Compound  Space group  System  Method  Remark  Result
amorphous Ga-Zn mixed oxide with a molar Ga-to-Zn ratio of 5:1  -  O atom (neighbours Ga at 1.89 Å (which has 4 O), Ga at 1.90 Å (4 O), Ga at 2.10 Å (4 O); 3.03 Å from the defect) at an O vacancy (charge +1; the missing O was bonded to 3 Ga; nearest metals Ga at 1.5 Å, Ga at 1.9 Å, Ga at 2.2 Å, Ga at 3.2 Å and Ga at 3.6 Å)  r²SCAN  a learned potential made the glass; this form is never the stable one in HSE06  local s spin magnetization inside the PAW sphere 0.009 electrons; p-electron spin moment of the atom within its PAW sphere 0.059 electrons
Au2 La1 Si2  I4/mmm  r2SCAN structure  HSE06 + Boltzmann transport with a constant relaxation time  the same calculation in r2SCAN missed its lab check on Hall coefficients for a constant mean free path  weak-field ordinary Hall coefficient at 295 K with the magnetic field along the a axis 2.91 ×10⁻¹⁰ m³/C; ordinary Hall coefficient R_0 in the low-field limit (T = 295 K, H ∥ c, negative for electrons) 0.795 ×10⁻¹⁰ m³/C; orientationally averaged weak-field ordinary Hall coefficient at 295 K 2.21 ×10⁻¹⁰ m³/C
InGaZnO4 in the amorphous state  -  O atom (bonded to 1 In, 1 Ga and 2 Zn; 3.98 Å from the defect) at an O vacancy holding one H (charge +1; as H on metal; the missing O was bonded to 2 Ga and 1 Zn; nearest metals Ga at 1.8 Å, Zn at 2.0 Å, Ga at 2.8 Å, Zn at 3.2 Å and In at 3.3 Å)  HSE06 on r2SCAN geometries  such values missed their lab check; a learned potential made the glass  ¹⁷O quadrupole coupling constant (C_Q) 2.77 MHz
decomposition step of surface-bound cyclic CCCH2CHCHCHCHCH2 to cyclic CCCH2CHCHCHCHCH plus adsorbed H on Al/Ir-terminated IrAl(110)  -  -  rev-vdW-DF2  not checked against measurements  ΔE of reaction with adsorbates at infinite separation 0.22 eV
Co(CH2CHCH2)(CO)2 adsorbed on the Co/Si-terminated CoSi(100) surface  -  -  r2SCAN+rVV10//rev-vdW-DF2  the same calculation in rev-vdW-DF2 missed its lab check; the slab's lower magnetic state isn't used  formation energy ΔE_f with respect to solid cobalt and gaseous CH4, H2O and H2 5.31 eV
gaseous GaMe2(NHtBu)  -  name: (tert-butylamido)dimethylgallium  PBE0-D3(BJ)//ωB97X-D3(BJ)  not checked against measurements; the ion is at best metastable  AEA -0.18 eV; anion VDE 0.65 eV
CHOH(ads) → CH(ads) + OH(ads) on mixed-terminated (Al/Rh) RhAl(110)  -  -  harmonic transition-state theory on optB88-vdW//rev-vdW-DF2  the same calculation in rev-vdW-DF2 missed its lab check on barriers  log10(k_f/s⁻¹) at 200 °C 10.3; log10(k_f/s⁻¹) at 300 °C 10.7; log10(k_f/s⁻¹) at 400 °C 11.0; log₁₀(k_−1/s⁻¹), reverse step, per site with θ = 1 for each reacting adsorbate, T = 300 °C 4.5
amorphous Ga-Zn mixed oxide with a molar Ga-to-Zn ratio of 1:5  -  9 non-hydroxyl O atoms (those within 4 Å of the defect) at interstitial H (charge -1; as a hydroxyl; nearest metals Zn at 2.5 Å, Zn at 2.6 Å, Zn at 2.7 Å, Zn at 3.0 Å and Zn at 3.0 Å)  r²SCAN  not checked against measurements; a learned potential made the glass; it may ionize in a larger cell; metals trap two of the electrons, and in HSE06 such forms are almost never as stable as charge +1; without the cell's charged background, about 0.2 eV higher per unit of positive charge  average O 1s XPS binding-energy shift (initial-state approximation, referenced to the same atoms without the defect) 0.10 eV